KNa2YBr3Cl3 (space group P1); HSE06; density: 2.743 g/cm³; mean distance to the nearest neighbour: 2.766 Å; lattice constant a: 7.336 Å; lattice constant b: 7.369 Å; lattice constant c: 7.909 Å; mean distance from Cl to its 4 nearest neighbours: 2.925 Å
orthorhombic HfSi₃O₈ (space group Immm, No. 71); r2SCAN; density: 6.014 g/cm³; mean distance to the nearest neighbour: 1.804 Å; lattice constant a: 5.682 Å; lattice constant b: 6.021 Å; lattice constant c: 6.308 Å; mean distance from Hf to its 6 nearest neighbours: 2.010 Å
orthorhombic Ni₂Pt₂Al₃Si₅ (space group Fmm2, No. 42); r2SCAN; density: 6.830 g/cm³; mean distance to the nearest neighbour: 2.372 Å; lattice constant a: 7.831 Å; lattice constant b: 7.881 Å; lattice constant c: 11.49 Å; mean distance from Al to its 10 nearest neighbours: 2.665 Å
orthorhombic Cu₃Ag₂Cd (space group Cmmm, No. 65); r2SCAN; density: 9.642 g/cm³; mean distance to the nearest neighbour: 2.698 Å; lattice constant a: 4.050 Å; lattice constant b: 12.14 Å; lattice constant c: 7.269 Å; mean distance from Cd to its 12 nearest neighbours: 2.791 Å
tetragonal CdZnS₂ (space group I4̄2d, No. 122); PBEsol; density: 4.602 g/cm³; mean distance to the nearest neighbour: 2.375 Å; lattice constant a: 5.618 Å; lattice constant c: 11.06 Å; mean distance from Cd to its 4 nearest neighbours: 2.522 Å
PbGe3STe3 (space group Cm); PBEsol; density: 6.681 g/cm³; mean distance to the nearest neighbour: 2.772 Å; lattice constant a: 14.05 Å; lattice constant b: 4.168 Å; lattice constant c: 7.221 Å; β of the conventional cell: 99.05 °
W3SeS4Te (space group Cm); r²SCAN+D3(BJ); density: 8.256 g/cm³; mean distance to the nearest neighbour: 2.448 Å; lattice constant a: 13.15 Å; lattice constant b: 3.252 Å; lattice constant c: 10.02 Å; β of the conventional cell: 123.7 °
KHfBr2Cl (space group Cmcm); r2SCAN; density: 4.762 g/cm³; mean distance to the nearest neighbour: 2.827 Å; lattice constant a: 8.035 Å; lattice constant b: 13.11 Å; lattice constant c: 5.466 Å; mean distance from Cl to its 2 nearest neighbours: 2.604 Å
tetragonal SrPd₂As₄ (space group I4/mmm, No. 139); r2SCAN; density: 6.150 g/cm³; mean distance to the nearest neighbour: 2.586 Å; lattice constant a: 7.522 Å; lattice constant c: 5.727 Å; mean distance from As to its 4 nearest neighbours: 2.466 Å
TiMoGe (space group Pnma); r2SCAN; density: 7.579 g/cm³; mean distance to the nearest neighbour: 2.568 Å; lattice constant a: 6.792 Å; lattice constant b: 3.397 Å; lattice constant c: 8.222 Å; mean distance from Ti to its 15 nearest neighbours: 3.036 Å
TiBrClI (space group P21/m); rev-vdW-DF2; density: 4.136 g/cm³; mean distance to the nearest neighbour: 2.539 Å; lattice constant a: 6.382 Å; lattice constant b: 5.929 Å; lattice constant c: 6.823 Å; β of the conventional cell: 115.5 °
orthorhombic Zr₂TiPd₃GeSi₂ (space group Imm2, No. 44); r2SCAN; density: 6.870 g/cm³; mean distance to the nearest neighbour: 2.560 Å; lattice constant a: 4.257 Å; lattice constant b: 12.78 Å; lattice constant c: 6.028 Å; mean distance from Ti to its 4 nearest neighbours: 2.541 Å
W4Te3S5 (space group Cm); r²SCAN+rVV10; density: 8.409 g/cm³; mean distance to the nearest neighbour: 2.479 Å; lattice constant a: 27.36 Å; lattice constant b: 3.301 Å; lattice constant c: 5.661 Å; β of the conventional cell: 99.12 °
tetragonal Nb₈Ni₃Pt (space group I4mm, No. 107); r2SCAN; density: 9.646 g/cm³; mean distance to the nearest neighbour: 2.688 Å; lattice constant a: 4.597 Å; lattice constant c: 18.16 Å; mean distance from Pt to its 14 nearest neighbours: 2.874 Å; mean distance from Ni to its 14 nearest neighbours: 2.862 Å
hexagonal Sc₃Sn₂Si₃ (space group P6̄2m, No. 189); r2SCAN; density: 4.718 g/cm³; mean distance to the nearest neighbour: 2.699 Å; lattice constant a: 6.803 Å; lattice constant c: 4.010 Å; mean distance from Si to its 2 nearest neighbours: 2.605 Å; mean distance from Sn to its 2 nearest neighbours: 2.730 Å
cubic BaSrCaRuO₆ (space group F4̄3m, No. 216); r2SCAN (remark: not the ground state); density: 5.422 g/cm³; mean distance to the nearest neighbour: 2.143 Å; lattice constant a: 8.272 Å; mean distance from Ba to its 12 nearest neighbours: 2.929 Å; mean distance from Sr to its 12 nearest neighbours: 2.929 Å
Na2CaBr4 (space group C2/m); PBEsol; density: 3.231 g/cm³; mean distance to the nearest neighbour: 2.853 Å; lattice constant a: 14.77 Å; lattice constant b: 4.233 Å; lattice constant c: 7.420 Å; β of the conventional cell: 116.0 °
monoclinic Sc₂Co₃CuAu₃ (space group Cm, No. 8); r2SCAN; density: 11.14 g/cm³; mean distance to the nearest neighbour: 2.593 Å; lattice constant a: 8.532 Å; lattice constant b: 4.841 Å; lattice constant c: 7.812 Å; β of the conventional cell: 121.7 °
tetragonal ErScP₂O₈ (space group I4̄m2, No. 119); PBEsol; density: 4.992 g/cm³; mean distance to the nearest neighbour: 1.661 Å; lattice constant a: 6.748 Å; lattice constant c: 5.876 Å; mean distance from Sc to its 8 nearest neighbours: 2.240 Å; mean distance from Er to its 8 nearest neighbours: 2.288 Å
Lu5ScRu4Al2 (space group I4/mmm); r2SCAN; density: 9.946 g/cm³; mean distance to the nearest neighbour: 2.874 Å; lattice constant a: 4.752 Å; lattice constant c: 20.38 Å; mean distance from Sc to its 13 nearest neighbours: 3.040 Å; mean distance from Lu to its 13 nearest neighbours: 3.080 Å
monoclinic SnGeTe₂S₂ (space group C2, No. 5); PBEsol; density: 4.637 g/cm³; mean distance to the nearest neighbour: 2.393 Å; lattice constant a: 8.408 Å; lattice constant b: 10.18 Å; lattice constant c: 5.746 Å; β of the conventional cell: 131.9 °
AlInGa3P5 (space group Cm); HSE06; density: 3.926 g/cm³; mean distance to the nearest neighbour: 2.378 Å; lattice constant a: 6.793 Å; lattice constant b: 19.66 Å; lattice constant c: 6.794 Å; β of the conventional cell: 109.4 °
orthorhombic RbK₃Na₂Li₂Te₄ (space group Fmm2, No. 42); HSE06; density: 3.195 g/cm³; mean distance to the nearest neighbour: 3.207 Å; lattice constant a: 9.983 Å; lattice constant b: 9.989 Å; lattice constant c: 16.12 Å; mean distance from K to its 9 nearest neighbours: 3.683 Å
Cu6HfZr2As6 (space group P-31m); r2SCAN; density: 7.730 g/cm³; mean distance to the nearest neighbour: 2.466 Å; lattice constant a: 6.825 Å; lattice constant c: 6.346 Å; mean distance from Hf to its 6 nearest neighbours: 2.745 Å; mean distance from Zr to its 6 nearest neighbours: 2.768 Å
hexagonal Sr₃CoC₃P₃ (space group P6₃/m, No. 176); HSE06; density: 3.277 g/cm³; mean distance to the nearest neighbour: 2.012 Å; lattice constant a: 9.462 Å; lattice constant c: 5.892 Å; mean distance from P to its nearest neighbour: 1.670 Å
tetragonal Au₂SeSO₈ (space group P4̄, No. 81); r2SCAN; density: 6.272 g/cm³; mean distance to the nearest neighbour: 1.667 Å; lattice constant a: 6.136 Å; lattice constant c: 4.451 Å; mean distance from S to its 4 nearest neighbours: 1.484 Å; mean distance from Se to its 4 nearest neighbours: 1.668 Å
orthorhombic Pd₄Pt₂Ge₃ (space group Amm2, No. 38); r2SCAN; density: 12.51 g/cm³; mean distance to the nearest neighbour: 2.514 Å; lattice constant a: 3.631 Å; lattice constant b: 11.45 Å; lattice constant c: 6.599 Å; mean distance from Pt to its 10 nearest neighbours: 2.756 Å
ZrTiWTe6 (space group P312); r²SCAN+rVV10; density: 7.241 g/cm³; mean distance to the nearest neighbour: 2.778 Å; lattice constant a: 6.507 Å; mean distance from Ti to its 6 nearest neighbours: 2.776 Å; mean distance from W to its 6 nearest neighbours: 2.767 Å
triclinic Sr₂Pb₄O₄Br₃Cl (space group P1, No. 1); r²SCAN+rVV10; density: 6.363 g/cm³; mean distance to the nearest neighbour: 2.496 Å; lattice constant a: 7.013 Å; lattice constant b: 7.070 Å; lattice constant c: 7.898 Å; mean distance from Cl to its 2 nearest neighbours: 2.873 Å
orthorhombic V₄CuNi₃ (space group Fmm2, No. 42); r2SCAN; density: 7.795 g/cm³; mean distance to the nearest neighbour: 2.470 Å; lattice constant a: 4.949 Å; lattice constant b: 8.351 Å; lattice constant c: 9.141 Å; mean distance from Ni to its 12 nearest neighbours: 2.551 Å
Ti2Br3ClI2 (space group Pm); rev-vdW-DF2; density: 4.332 g/cm³; mean distance to the nearest neighbour: 2.558 Å; lattice constant a: 6.592 Å; lattice constant b: 6.020 Å; lattice constant c: 6.737 Å; β of the conventional cell: 116.4 °
K2SBr5Cl (space group I4mm); HSE06; density: 3.265 g/cm³; mean distance to the nearest neighbour: 2.696 Å; lattice constant a: 7.340 Å; lattice constant c: 10.29 Å; mean distance from Cl to its nearest neighbour: 2.305 Å; mean distance from Br to its nearest neighbour: 2.472 Å